epsilon-NiIn in P6/mmm by DFT-r2SCAN -> absolute ratio of negative- to positive-Grüneisen mode contributions to thermal expansion at 300 K, calculated with r²SCAN 0.00 %, orientationally averaged coefficient of linear thermal expansion α_L at 300 K from fully quasiharmonic r²SCAN calculations 12.5 ×10⁻⁶ K⁻¹, CTE-mismatch stress per kelvin on a Si substrate (r2SCAN CTE) 1.92 MPa/K
MgCoNi in Amm2 by DFT-r2SCAN -> absolute ratio of negative- to positive-Grüneisen mode contributions to thermal expansion at 300 K, calculated with r²SCAN 0.00 %, orientationally averaged coefficient of linear thermal expansion α_L at 300 K from fully quasiharmonic r²SCAN calculations 13.5 ×10⁻⁶ K⁻¹, CTE-mismatch stress per kelvin on a Si substrate (r2SCAN CTE) 2.27 MPa/K
tantalum monoboride (TaB) in Cmcm by DFT-r2SCAN -> absolute ratio of negative- to positive-Grüneisen mode contributions to thermal expansion at 300 K, calculated with r²SCAN 0.00 %, orientationally averaged coefficient of linear thermal expansion α_L at 300 K from fully quasiharmonic r²SCAN calculations 5.0 ×10⁻⁶ K⁻¹
Ca₃VN₃ in Cmcm by DFT-r2SCAN -> absolute ratio of negative- to positive-Grüneisen mode contributions to thermal expansion at 300 K, calculated with r²SCAN 0.00 %, orientationally averaged coefficient of linear thermal expansion α_L at 300 K from fully quasiharmonic r²SCAN calculations 11.5 ×10⁻⁶ K⁻¹, r2SCAN thermoelastic relaxation strength Δ at 300 K 14.19 parts per thousand
Nd₂Co₂In in Cmmm by DFT-r2SCAN -> absolute ratio of negative- to positive-Grüneisen mode contributions to thermal expansion at 300 K, calculated with r²SCAN 0.00 %, orientationally averaged coefficient of linear thermal expansion α_L at 300 K from fully quasiharmonic r²SCAN calculations 12.4 ×10⁻⁶ K⁻¹
LuScO₂ in R-3m by DFT-r2SCAN -> absolute ratio of negative- to positive-Grüneisen mode contributions to thermal expansion at 300 K, calculated with r²SCAN 9 %, orientationally averaged coefficient of linear thermal expansion α_L at 300 K from fully quasiharmonic r²SCAN calculations 6.8 ×10⁻⁶ K⁻¹, average αK_T from 300 to 1000 K calculated with r²SCAN 2.89 MPa/K
KAlTe2 in I4/mcm by DFT-r2SCAN -> absolute ratio of negative- to positive-Grüneisen mode contributions to thermal expansion at 300 K, calculated with r²SCAN 0.00 %
titanium silicocarbide (Ti₃SiC₂) in P6₃/mmc by DFT-r2SCAN -> absolute ratio of negative- to positive-Grüneisen mode contributions to thermal expansion at 300 K, calculated with r²SCAN 0.00 %, orientationally averaged coefficient of linear thermal expansion α_L at 300 K from fully quasiharmonic r²SCAN calculations 7.3 ×10⁻⁶ K⁻¹; vs experiment: linear thermal expansion coefficient = 9.2 10⁻⁶/K
Ti₄GaC₂ in Cmcm by DFT-r2SCAN -> absolute ratio of negative- to positive-Grüneisen mode contributions to thermal expansion at 300 K, calculated with r²SCAN 0.00 %, orientationally averaged coefficient of linear thermal expansion α_L at 300 K from fully quasiharmonic r²SCAN calculations 6.9 ×10⁻⁶ K⁻¹
double perovskite Ba₂DyReO₆ by DFT-r2SCAN -> absolute ratio of negative- to positive-Grüneisen mode contributions to thermal expansion at 300 K, calculated with r²SCAN 1 %, orientationally averaged coefficient of linear thermal expansion α_L at 300 K from fully quasiharmonic r²SCAN calculations 8.8 ×10⁻⁶ K⁻¹, (∂P/∂T)_V (high-T limit, r2SCAN) 4.46 MPa/K
Pd₂Tl in Pnma by DFT-r2SCAN -> absolute ratio of negative- to positive-Grüneisen mode contributions to thermal expansion at 300 K, calculated with r²SCAN 0.00 %, orientationally averaged coefficient of linear thermal expansion α_L at 300 K from fully quasiharmonic r²SCAN calculations 19.8 ×10⁻⁶ K⁻¹
SrGd₂O₄ in Pnma by DFT-r2SCAN -> absolute ratio of negative- to positive-Grüneisen mode contributions to thermal expansion at 300 K, calculated with r²SCAN 0.00 %, orientationally averaged coefficient of linear thermal expansion α_L at 300 K from fully quasiharmonic r²SCAN calculations 11.7 ×10⁻⁶ K⁻¹
Cu₂InBSe₄ in I-4 by DFT-r2SCAN -> absolute ratio of negative- to positive-Grüneisen mode contributions to thermal expansion at 300 K, calculated with r²SCAN 3 %, orientationally averaged coefficient of linear thermal expansion α_L at 300 K from fully quasiharmonic r²SCAN calculations 11.2 ×10⁻⁶ K⁻¹, maximum coefficient of linear thermal expansion in any direction at 300 K (r2SCAN) 14.3 ×10⁻⁶ K⁻¹, minimum eigenvalue of the thermal expansion tensor at T = 300 K calculated with r2SCAN 3.0 ×10⁻⁶ K⁻¹, minimum axial CTE at 300 K (r2SCAN) 3.0 ×10⁻⁶ K⁻¹
Ca₂Ni₃O₈ in C2/m by DFT-r2SCAN -> absolute ratio of negative- to positive-Grüneisen mode contributions to thermal expansion at 300 K, calculated with r²SCAN 2 %, orientationally averaged coefficient of linear thermal expansion α_L at 300 K from fully quasiharmonic r²SCAN calculations 6.3 ×10⁻⁶ K⁻¹
neodymium aluminum oxide perovskite in R-3c by DFT-r2SCAN -> absolute ratio of negative- to positive-Grüneisen mode contributions to thermal expansion at 300 K, calculated with r²SCAN 0.00 %, orientationally averaged coefficient of linear thermal expansion α_L at 300 K from fully quasiharmonic r²SCAN calculations 8.3 ×10⁻⁶ K⁻¹, mean linear CTE (300–1000 K) mismatch with 5 × 10⁻⁶/K (r2SCAN) 4.69 ×10⁻⁶ K⁻¹; vs experiment: linear thermal expansion coefficient = 10 10⁻⁶/K (trigonal, single crystal)
CaHfN₂ in R-3m by DFT-r2SCAN -> absolute ratio of negative- to positive-Grüneisen mode contributions to thermal expansion at 300 K, calculated with r²SCAN 0.00 %, orientationally averaged coefficient of linear thermal expansion α_L at 300 K from fully quasiharmonic r²SCAN calculations 9.2 ×10⁻⁶ K⁻¹
wolframite-type indium orthoniobate by DFT-r2SCAN -> absolute ratio of negative- to positive-Grüneisen mode contributions to thermal expansion at 300 K, calculated with r²SCAN 3 %, orientationally averaged coefficient of linear thermal expansion α_L at 300 K from fully quasiharmonic r²SCAN calculations 4.5 ×10⁻⁶ K⁻¹, average αK_T from 300 to 1000 K calculated with r²SCAN 3.04 MPa/K
ThNi5 in P6/mmm by DFT-r2SCAN -> absolute ratio of negative- to positive-Grüneisen mode contributions to thermal expansion at 300 K, calculated with r²SCAN 0.00 %, orientationally averaged coefficient of linear thermal expansion α_L at 300 K from fully quasiharmonic r²SCAN calculations 10.2 ×10⁻⁶ K⁻¹
ScMg₂Al in Pmmm by DFT-r2SCAN -> absolute ratio of negative- to positive-Grüneisen mode contributions to thermal expansion at 300 K, calculated with r²SCAN 0.00 %, orientationally averaged coefficient of linear thermal expansion α_L at 300 K from fully quasiharmonic r²SCAN calculations 16.2 ×10⁻⁶ K⁻¹
CaCu2Si in P63/mmc by DFT-r2SCAN -> absolute ratio of negative- to positive-Grüneisen mode contributions to thermal expansion at 300 K, calculated with r²SCAN 0.00 %, orientationally averaged coefficient of linear thermal expansion α_L at 300 K from fully quasiharmonic r²SCAN calculations 16.3 ×10⁻⁶ K⁻¹
gallium(III) phosphide (GaP) by DFT-r2SCAN -> absolute ratio of negative- to positive-Grüneisen mode contributions to thermal expansion at 300 K, calculated with r²SCAN 7 %, orientationally averaged coefficient of linear thermal expansion α_L at 300 K from fully quasiharmonic r²SCAN calculations 5.3 ×10⁻⁶ K⁻¹, maximum coefficient of linear thermal expansion in any direction at 300 K (r2SCAN) 5.2 ×10⁻⁶ K⁻¹, minimum eigenvalue of the thermal expansion tensor at T = 300 K calculated with r2SCAN 5.2 ×10⁻⁶ K⁻¹, minimum axial CTE at 300 K (r2SCAN) 5.2 ×10⁻⁶ K⁻¹; vs experiment: linear thermal expansion coefficient = 5.3 10⁻⁶/K (zincblende, single crystal, 300 K, n-type, 1-8e16 cm-3)
beta-zirconium monosilicide in Cmcm by DFT-r2SCAN -> absolute ratio of negative- to positive-Grüneisen mode contributions to thermal expansion at 300 K, calculated with r²SCAN 0.00 %, orientationally averaged coefficient of linear thermal expansion α_L at 300 K from fully quasiharmonic r²SCAN calculations 7.7 ×10⁻⁶ K⁻¹; vs experiment: ZrSi (phase not stated): linear thermal expansion coefficient = 8.3 10⁻⁶/K
ScGeSi in Cmcm by DFT-r2SCAN -> absolute ratio of negative- to positive-Grüneisen mode contributions to thermal expansion at 300 K, calculated with r²SCAN 0.00 %, orientationally averaged coefficient of linear thermal expansion α_L at 300 K from fully quasiharmonic r²SCAN calculations 14.3 ×10⁻⁶ K⁻¹
CaThNb₂O₈ in C2 by DFT-r2SCAN -> absolute ratio of negative- to positive-Grüneisen mode contributions to thermal expansion at 300 K, calculated with r²SCAN 0.00 %, orientationally averaged coefficient of linear thermal expansion α_L at 300 K from fully quasiharmonic r²SCAN calculations 14.1 ×10⁻⁶ K⁻¹, average αK_T from 300 to 1000 K calculated with r²SCAN 4.74 MPa/K